Computed values

Calculations on neutral B at an interstitial site in Zr3Ti3Ge2P in No. 189 (simulation box of 27 atoms) with r2SCAN meta-GGA yield a displacement d_max of the most displaced host atom of 0.195 Å.

Calculations on neutral O at an interstitial site in Zn3Se2Te in No. 156 (simulation box of 48 atoms) with r2SCAN meta-GGA yield a displacement d_max of the most displaced host atom of 0.585 Å.

With r2SCAN meta-GGA, we obtain for neutral interstitial Pb in Pb7S5Se2 in No. 2 (simulation box of 28 atoms) a displacement d_max of the most displaced host atom of 1.460 Å.

Calculations on neutral Cu at an interstitial site in In2Al4P5Sb in No. 156 (simulation box of 36 atoms) with r2SCAN meta-GGA yield a displacement d_max of the most displaced host atom of 0.153 Å.

Calculations on neutral H at an interstitial site in Cd4Hg2S5Se in No. 156 (simulation box of 36 atoms) with r2SCAN meta-GGA yield a displacement d_max of the most displaced host atom of 0.812 Å.

Calculations on a neutral Al interstitial in Ga3AlN2As2 in Cm (32-atom cell) with r2SCAN meta-GGA yield a displacement d_max of the most displaced host atom of 1.335 Å.

With r2SCAN meta-GGA, we obtain for neutral C at an interstitial site in HfZr3P4 in No. 221 (simulation box of 32 atoms) a displacement d_max of the most displaced host atom of 0.255 Å.

With r2SCAN meta-GGA, we obtain for a neutral P-site vacancy (site 1 of 6) in Ga2B5P6Sb in No. 160 (simulation box of 42 atoms) a displacement d_max of the most displaced host atom of 2.418 Å.

Calculations on neutral interstitial Te in Ga8Te3SeS4 in No. 1 (simulation box of 32 atoms) with rVV10 yield a displacement d_max of the most displaced host atom of 1.103 Å.

With DFT (PBEsol), we obtain for a neutral Ge interstitial in GeSi7 in P1 (32-atom cell) a displacement d_max of the most displaced host atom of 0.180 Å.

Calculations on neutral interstitial Fe in Na2FeSe2 in No. 72 (simulation box of 30 atoms) with HSE06 hybrid DFT (remark: not the ground state) yield a displacement d_max of the most displaced host atom of 0.702 Å.

Calculations on a neutral H interstitial in Cd2Zn3STe4 in Cm (40-atom cell) with r2SCAN meta-GGA yield a displacement d_max of the most displaced host atom of 1.113 Å.

Calculations on a neutral Ga interstitial in SrCuGa6 in P4/mmm (32-atom cell) with r2SCAN meta-GGA yield a displacement d_max of the most displaced host atom of 0.114 Å.

Calculations on a neutral Ag interstitial in Au5Ag4 in I4/mmm (27-atom cell) with r2SCAN meta-GGA yield a displacement d_max of the most displaced host atom of 0.407 Å.

With r2SCAN meta-GGA, we obtain for neutral He at an interstitial site in Ta4CoSi in No. 124 (simulation box of 24 atoms) a displacement d_max of the most displaced host atom of 0.158 Å.

With r2SCAN meta-GGA, we obtain for a neutral F interstitial in rock-salt InN in Fm-3m (32-atom cell) a displacement d_max of the most displaced host atom of 1.718 Å.

With r2SCAN meta-GGA, we obtain for neutral H at an interstitial site in Mg10LaPd2 in No. 2 (simulation box of 26 atoms) a displacement d_max of the most displaced host atom of 0.142 Å.

Calculations on neutral interstitial Hf in HfPtGa6 in No. 166 (simulation box of 32 atoms) with r2SCAN meta-GGA yield a displacement d_max of the most displaced host atom of 0.592 Å.

Calculations on neutral O at an interstitial site in Cd3S2Se in No. 71 (simulation box of 30 atoms) with r2SCAN meta-GGA yield a displacement d_max of the most displaced host atom of 0.700 Å.

Calculations on a neutral Si-on-Nb antisite in NbSi4C5 in I-4m2 (50-atom cell) with r2SCAN meta-GGA (remark: doubtful: the cells may differ in a second way, such as a distortion that only some of them made, so their differences needn't come from the stated change) yield a displacement d_max of the most displaced host atom of 0.143 Å.

Calculations on a neutral H interstitial in CaYIr4 in F-43m (24-atom cell) with r2SCAN meta-GGA yield a displacement d_max of the most displaced host atom of 0.080 Å.

Calculations on neutral B at an interstitial site in HfCuAl5 in No. 123 (simulation box of 28 atoms) with r2SCAN meta-GGA yield a displacement d_max of the most displaced host atom of 0.152 Å.

With r2SCAN meta-GGA, we obtain for neutral N at an interstitial site in Y3Al4Ge2 in No. 157 (simulation box of 27 atoms) a displacement d_max of the most displaced host atom of 0.143 Å.

With r2SCAN meta-GGA, we obtain for a neutral Ne interstitial in Na2TlNbO4 in I-42m (32-atom cell) a displacement d_max of the most displaced host atom of 0.268 Å.

With r2SCAN meta-GGA, we obtain for neutral interstitial Sn in ZnSnO3 in No. 155 (simulation box of 40 atoms) a displacement d_max of the most displaced host atom of 3.091 Å.

Calculations on a neutral F vacancy (4-fold site) in Cs2KCdF6 in C2/m (30-atom cell) with DFT (PBEsol) yield a displacement d_max of the most displaced host atom of 1.167 Å.

Calculations on a neutral Zn interstitial in Y6ZnSe5 in C2/m (36-atom cell) with r2SCAN meta-GGA yield a displacement d_max of the most displaced host atom of 0.371 Å.

With DFT (PBEsol), we obtain for neutral interstitial Bi in ZrBi in No. 129 (simulation box of 32 atoms) a displacement d_max of the most displaced host atom of 2.091 Å.

With r2SCAN meta-GGA, we obtain for a neutral O interstitial in Ba4Au3Al in Pmm2 (32-atom cell) a displacement d_max of the most displaced host atom of 0.178 Å.

With r2SCAN+D3(BJ), we obtain for neutral H at an interstitial site in P in No. 38 (simulation box of 24 atoms) a displacement d_max of the most displaced host atom of 0.351 Å.

Calculations on neutral H at an interstitial site in Cd4SnGeO8 in No. 12 (simulation box of 28 atoms) with r2SCAN meta-GGA yield a displacement d_max of the most displaced host atom of 0.357 Å.

Calculations on neutral He at an interstitial site in stillwellite-type SrBPO5 (simulation box of 24 atoms) with HSE06 hybrid DFT yield a displacement d_max of the most displaced host atom of 0.448 Å.